We ran the RPA on the spins' coupling (on r2SCAN+U's orbitals) on CrF2 [P42/mnm] and found that its lead of parallel spins by the RPA is -8 meV per magnetic atom.